Simulation summary

1. O3-NaScO2 [R-3m], ε_biax = +1.5% in the (0001) plane: DFT (PBEsol) (remark: without LO-TO splitting) highest optical phonon frequency at Γ 514 cm-1
2. HfNiGe2Si2 [F222], at 1.5 GPa: DFT (PBE) DOS within ~0.2 eV of E_F 0.563 states/eV per atom
3. ReWS2Se2 [P-6m2], +2% uniaxial strain parallel to [1-100]: rev-vdW-DF2 total DOS at the Fermi energy 0.483 states/eV per atom
4. ordered Ge0.25Sn0.75O2 [Cmmm]: DFT (PBE) ΔE_f -1.61 eV atom⁻¹
5. NbW2Mo3C6 [P3m1]: DFT (PBE) DOS within ~0.4 eV of E_F 0.291 states/eV per atom
6. TiPt2PdSi4 [Pm]: DFT (PBEsol) DOS within ~0.2 eV of E_F 0.571 states/eV per atom
7. HfSSe [P3m1], +6.75% shear strain between [1-100] and [0001]: SevenNet-l3i5+D3(BJ) (machine-learned potential) elastic strain energy 5.395 meV atom⁻¹, σ_shear 1.135 GPa
8. Au3In [P-3m1]: rVV10 average Fermi velocity 9.638 10⁵ m/s
9. ordered MgSn0.5Ge0.5O3 [R3]: SevenNet-l3i5 (machine-learned potential) (remark: without LO-TO splitting) highest optical phonon frequency at Γ 637 cm-1
10. ordered InSe0.5S0.5 [P3m1], P3m1 site ordering, fraction of unlike pairs = 17%: PBE+D3(BJ) atomic volume 27.7 Å³/atom
11. Cd3In2SnO8 [Cm]: SevenNet-l3i5+D3(BJ) (machine-learned potential) lowest zone-centre optic mode frequency (negative when imaginary) 46.46 cm-1
12. ordered PtS0.5Se1.5 [P2_1/m], -1.5% [001] uniaxial strain, lateral dimensions fixed: GFN1-xTB (tight binding) (remark: doubtful: it relaxed to a cell whose proportions differ from the given one's by over 8%) DOS within ~0.4 eV of E_F 0.143 states/eV per atom, elastic strain energy 1.378 meV atom⁻¹, applied uniaxial stress (σ > 0 for tension) -1.581 GPa
13. SnPSe3 [C2/m]: rev-vdW-DF2 ΔE_f -0.20 eV atom⁻¹
14. Mg3ZnO4 [Cmmm], -1.6% uniaxial strain along [010]: rigid-ion Morse (force field) atomic volume 9.3 Å³/atom
15. Pt2CoPdSi8 [R-3m]: MACE-MPA-0 (machine-learned potential) atomic volume 15.5 Å³/atom
16. Na3PAs2Br2 [Fmm2]: DFT (PBEsol) ΔE_f -0.62 eV atom⁻¹